Simulation summary

When the band of the Si-O stretch of OH bonded to Si (mixed with the motion of the slab's own bonds; one mode per cell) at the reacting site before the step O-MoCl4* + H2S → O-MoCl3(SH)* + HCl (earlier: MoCl5 binds at O-H and loses Cl as HCl) on OH-terminated α-cristobalite SiO2(101) with 4.9 single Si-OH groups per nm² (cell area 1.6 nm²) is calculated with r²SCAN+rVV10 (remark: not checked against measurements), the IR band intensity per simulation cell (electric field along the surface normal) is 18 km/mol.
We ran rev-vdW-DF2 on the band of the antisymmetric Mo-O stretch of O bonded to Mo (one mode per cell) at the reacting site after the step O-H* + MoO2Cl2 → O-MoO2Cl* + HCl on a-InGaZnO4 (6.9 OH/nm²) (cell area 1.2 nm²) (remark: not checked against measurements; one small patch, and a learned potential made the glass; the product may have lower forms) and found that its IR band intensity per simulation cell (electric field along the surface normal) is 25 km/mol.
When the band of the antisymmetric Si-C stretch of CH3 bonded to Si (mixed with the rock of CH3 bonded to Si; 2 modes per cell) at the reacting site after the step Si-H* + SiMe3(NMe2) → Si-SiMe3* + HNMe2 on Si(110):H with one H on every atop site (cell area 1.3 nm²) is calculated with r²SCAN+rVV10 (remark: not checked against measurements; the product may have lower forms), the IR band intensity per simulation cell (electric field along the surface normal) is 0.0 km/mol.
We ran rev-vdW-DF2 on the band of the O-H stretch of weakly hydrogen-bonded OH bonded to two Ir (one mode per cell) at the reacting site after the step H2O → OH* + H* (H2O dissociates at a bond to H) on Ir(111) (clean) (cell area 1.0 nm²) (remark: not checked against measurements; the product may have lower forms) and found that its IR band intensity per simulation cell (electric field along the surface normal) is 4.9 km/mol.
We ran rev-vdW-DF2 on the band of the symmetric Mo-Si stretch of SiH bonded to four Mo (one mode per cell) at the reacting site before the step SiH2* → SiH* + H* (earlier: SiH4 dissociates at its bond to H, then the fragment gives H to the face) on Mo(110) (clean) (cell area 1.1 nm²) (remark: not checked against measurements) and found that its IR band intensity per simulation cell (electric field along the surface normal) is 1.4 km/mol.
When the band of the symmetric Rh-N stretch of N bonded to two C and two Rh (mixed with the motion of the slab's own bonds; one mode per cell) at the reacting site before the step NMe2* + H* → HNMe2 (earlier: HNMe2 dissociates at a bond to H) on Rh(111) (clean) (cell area 1.0 nm²) is calculated with rev-vdW-DF2 (remark: not checked against measurements), the IR band intensity per simulation cell (electric field along the surface normal) is 1.1 km/mol.
When the band of the skeletal bend at C bonded to two C and N (mixed with the skeletal bend at CH bonded to two C; skeletal bend at Hf bonded to N and six O; the 3rd highest in wavenumber of 3 such; one mode per cell) at the reacting site after the step OH* + aniline → NHPh* + H2O on hydroxylated (-111) surface of monoclinic HfO2 with 2.3 terminal OH/nm² and 2.3 bridging OH/nm² (cell area 1.3 nm²) is calculated with DFT-PBEsol (remark: not checked against measurements; the product may have lower forms), the IR band intensity per simulation cell (electric field along the surface normal) is 14 km/mol.
When the band of the twist of CH2 bonded to C and N (mixed with the rock of CH3 bonded to C; the lower in wavenumber of 2 such; one mode per cell) at the reacting site before the step N-Hf(NH2)(NEtMe)2* + NH3 → N-Hf(NH2)2(NEtMe)* + HNEtMe (earlier: Hf(NEtMe)4 binds at N-H and loses NEtMe as HNEtMe, then NH3 replaces the grafted group's NEtMe with NH2, releasing HNEtMe) on (0001) face of beta-Si3N4 carrying 6.0 NH2 sites and 6.0 NH sites per nm² (cell area 1.5 nm²) is calculated with rev-vdW-DF2 (remark: not checked against measurements), the IR band intensity per simulation cell (electric field along the surface normal) is 0.1 km/mol.
We ran r²SCAN+rVV10 on the band of the C-H stretch of CH3 bonded to N (the 3rd highest in wavenumber of 3 such; one mode per cell) at the reacting site after the step SiMe3* → SiMe2* + Me* (earlier: SiMe3(NMe2) dissociates at its bond to NMe2) on bare Ru(0001) (1.0 nm² cell) (remark: not checked against measurements; the product may have lower forms) and found that its IR band intensity per simulation cell (electric field along the surface normal) is 3.9 km/mol.
When the band of the antisymmetric C-H stretch of CH3 bonded to Si (6 modes per cell) at the reacting site after the step SiMe3(NMe2) → SiMe3* + NMe2* on GaAs(110) (bare) (cell area 1.4 nm²) is calculated with DFT-PBEsol (remark: not checked against measurements; the product may have lower forms), the IR band intensity per simulation cell (electric field along the surface normal) is 5.7 km/mol.
We ran DFT-PBEsol on the band of the La-O stretch of OH bonded to two La and Mo (mixed with the antisymmetric La-O stretch of O bonded to three La and Mo; one mode per cell) at the reacting site after the step O-H* + MoO2Cl2 → O-MoO2Cl* + HCl on hydroxylated h-La2O3(0001) (10.0 OH nm⁻²) (cell area 1.2 nm²) (remark: not checked against measurements; one of several forms of this termination; the product may have lower forms) and found that its IR band intensity per simulation cell (electric field along the surface normal) is 6.7 km/mol.
When the band of the antisymmetric Mo-O stretch of O bonded to Mo (one mode per cell) at the reacting site after the step N-H* + MoO2Cl2 → N-MoO2Cl* + HCl on TiN(111) capped by a complete NH layer at the positions of the next N layer (cell area 0.9 nm²) is calculated with DFT-PBEsol (remark: not checked against measurements; an idealized termination; the product may have lower forms), the IR band intensity per simulation cell (electric field along the surface normal) is 0.0 km/mol.